hybrid DFT (HSE06) gives C on N's site next to Ca on Al's site in wurtzite AlN [P63mc] (remark: C_N–Ca_Al(+4) may not be converged; C_N(+5) may not be converged) an Eb (> 0 is attractive) for Fermi energy at the valence band edge of 2.85 eV.

hybrid DFT (HSE06) predicts that the (101) surface of InGeTaS5 [P-1] (ending in 3 S over InS2, from the bulk band edges) has an ionization potential (IP) of 6.07 eV.

hybrid DFT (HSE06) predicts that the (11-20) surface of GaRuF6 [R-3] (ending in 2 F over F, from the bulk band edges) has an electron affinity (EA) of 5.83 eV.

hybrid DFT (HSE06) predicts that the Ga(Mg)–Ga(Mg) pair in magnesium monoxide [Fm-3m, cubic] has a M_tot (q = +2) of 0 μ_B, a M_tot (q = 0) of 0 μ_B and a M_tot (q = -2) of 0 μ_B.

r2SCAN+rVV10 predicts that the (0 1 1) BaLaAgTe2S surface [Cmcm, orthorhombic] (top layer Ag, then Te) has a surface formation energy of 0.54 J/m².

hybrid DFT (HSE06) predicts that the Mg(Al) defect in ordered Ga0.5Al1.5O3 [R-3, rhombohedral] (site 6c at 0 0 0.43) (remark: further charges may be stable) has an acceptor ionization energy (-1/0) of 0.81 eV and a (-1/0) charge transition level below the CBM of 6.08 eV.

r2SCAN with HSE06 band edges gives the Cu(Hg) defect in wurtzstannite Cu2HgGeS4 (in the growth that favours it most) a formation energy with the Fermi level at midgap of 0.32 eV.

DFT (r2SCAN) gives the (1 0 1) Sr3Ir2C surface [C2/c, monoclinic] (top layer Sr, then Ir) an E_vac − EF of 2.72 eV.

r2SCAN with HSE06 band edges predicts that the Mg(Cu) defect in Tb3CuSiSe7 [P63, hexagonal] (remark: 4f levels left out) has a (0/+1) charge transition level above the VBM of 2.32 eV and a donor ionization energy (0/+1) of 0.03 eV.

DFT (r2SCAN) gives the (1 0 0) BaGd2O4 surface [Fd-3m, cubic] (top layer half a layer of Ba, then 2 O, from the bulk band edges) an electron affinity (EA) of 0.63 eV.

r2SCAN with HSE06 band edges predicts that the V(Co) defect in shandite Co3InSnS2 (in the growth that favours it most) (remark: further charges may be stable) has a formation energy in the +1 charge state with the Fermi level at the valence band maximum of 1.83 eV, a formation energy in the 0 charge state with the Fermi level at the valence band maximum of 1.07 eV, a formation energy in the -1 charge state with the Fermi level at the valence band maximum of 1.47 eV, a formation energy in the -2 charge state with the Fermi level at the valence band maximum of 2.00 eV and a formation energy in the -3 charge state with the Fermi level at the valence band maximum of 2.98 eV.

hybrid DFT (HSE06) gives the (1 1 1) silicon(IV) oxide surface [I-43m, cubic] (top layer half a layer of O, then O, from the bulk band edges) an ionization potential (IP) of 10.28 eV. Experiment gives SiO2 (amorphous) an ionisation energy of 9.4 eV.

DFT (r2SCAN) gives a self-trapped hole in Ga3AlP4 [P-43m] (remark: no self-trapped carrier was found) a self-trapping energy of 0.00 eV.

hybrid DFT (HSE06) gives MnTiSe3 [P21/m, monoclinic] a computed monolayer band gap of 1.16 eV.

hybrid DFT (HSE06) gives the (0 1 1) La3SbN2 surface [Pmmn, orthorhombic] (top layer Sb, then 2 La, from the bulk band edges) an ionization potential (IP) of 2.53 eV.

r2SCAN with HSE06 band edges gives the C(Y) defect in cubic yttrium sesquioxide (site 24d at 0.28 0 0.25) an unpaired-spin count for q = +1 of 0.00, an unpaired-spin count for q = -1 of 0.00, an unpaired-spin count for q = -2 of 1 and an unpaired-spin count for q = -3 of 0.00.

DFT (r2SCAN) predicts that the (0 0 1) GdCuAs2 surface [P4/nmm, tetragonal] (top layer half a layer of As, then Gd) has a surface formation energy of 1.08 J/m².

DFT (r2SCAN) gives the dilute limit of Te doping in CaAu3Ga [Pa-3, cubic] (remark: it replaces Au; with a chemical potential of -0.34 eV for the replaced atom) a heat of solution ΔH_sol from the pure element of 0.17 eV.

r2SCAN+rVV10 gives the (11-1) surface of UH8C14O6 [C2/m] (ending in H (out of H2C2) over O, H, C, HC2 (out of H2C2) and C) a scalar surface stress ½ Tr f (positive if tensile) of 0.1 N/m.

DFT (r2SCAN) gives the (110) surface of LiZnN [F-43m] (ending in LiZnN over LiZnN) a vertical relaxation of surface lithium (negative towards the centre of the slab) of 0.36 Å, a vertical relaxation of surface zinc (negative towards the centre of the slab) of -0.22 Å and a vertical relaxation of surface nitrogen (negative towards the centre of the slab) of -0.03 Å.

hybrid DFT (HSE06) gives the S(i) defect in SrB2S4 [P21/c, monoclinic] a (0/+2) charge transition level above the VBM of 0.01 eV, a (0/+2) charge transition level below the CBM of 3.82 eV, a (-2/0) charge transition level above the VBM of 3.03 eV and a (-2/0) charge transition level below the CBM of 0.80 eV.

r2SCAN with HSE06 band edges gives the Fe(Rh) defect in Sr3InRhO6 [R-3c, rhombohedral] an unpaired-spin count for q = +1 of 2 and an unpaired-spin count for q = 0 of 5.

DFT (r2SCAN) predicts that the (1 0 0) Sc2RuAu surface [P4/mmm, tetragonal] (top layer half a layer of Sc, then RuAu) has a vertical relaxation of surface scandium (negative towards the centre of the slab) of -0.28 Å.

r2SCAN+U gives a random mixed crystal of GdTi0.875Sc0.125O3 [Pnma, orthorhombic] an average Ti–O nearest-neighbor distance of 2.05 Å and an average Sc–O nearest-neighbor distance of 2.09 Å.

r2SCAN with HSE06 band edges predicts that N on O's site in AgBO2 [Cc] (site 4a at 0.08 0.04 0.29, in equilibrium with the phases into which the crystal would decompose) (remark: further charges may be stable) has a formation energy with the Fermi level at midgap of 4.40 eV.

hybrid DFT (HSE06) predicts that Al on Zr's site next to N on O's site in monoclinic ZrO2 [P21/c] (remark: the host may rearrange around Al_Zr–N_O(0)) has a (0/+2) charge transition level above the VBM of 2.43 eV, a (0/+2) charge transition level below the CBM of 2.78 eV, a (-2/0) charge transition level above the VBM of 2.53 eV and a (-2/0) charge transition level below the CBM of 2.68 eV.

DFT (r2SCAN) gives the (1 0 1) Ba(NH3)(BH4)2 surface [Pnma, orthorhombic] (top layer 2 H, then half a layer of H and H, from the bulk band edges) an electron affinity (EA) of 0.76 eV.

DFT (r2SCAN) predicts that the (001) surface of NiPt2 [I4/mmm] (ending in Pt over Ni) has a surface formation energy of 1.81 J/m².

PBE0 predicts that the Ga(Ge)–V(O) pair in rutile germanium(IV) oxide has a (-1/+1) charge transition level above the VBM of 3.39 eV.

DFT (r2SCAN) predicts that diffusion of the S(As)-V(As) complex in aluminium arsenide [F-43m, cubic] (zinc-blende, 2- charge state) has a ΔEm for 3D migration of 2.84 eV and a highest solute-jump saddle-point energy Esp of 2.36 eV.

r2SCAN with HSE06 band edges predicts that the V(S) defect in LaOS [Cmce, orthorhombic] (in the growth that favours it most) has a formation energy in the 0 charge state with the Fermi level at the valence band maximum of 0.68 eV, a formation energy in the -1 charge state with the Fermi level at the valence band maximum of 2.33 eV and a formation energy in the -2 charge state with the Fermi level at the valence band maximum of 4.20 eV.

r2SCAN+rVV10 with HSE06 band edges gives the Ag(Nb) defect in Ag3NbSe2S2 [Cmm2, orthorhombic] (in the growth that favours it most) (remark: further charges may be stable) a formation energy in the +1 charge state with the Fermi level at the valence band maximum of 2.11 eV, a formation energy in the 0 charge state with the Fermi level at the valence band maximum of 2.42 eV, a formation energy in the -1 charge state with the Fermi level at the valence band maximum of 3.38 eV, a formation energy in the -2 charge state with the Fermi level at the valence band maximum of 5.15 eV, a formation energy in the -3 charge state with the Fermi level at the valence band maximum of 7.01 eV and a formation energy in the -4 charge state with the Fermi level at the valence band maximum of 9.82 eV.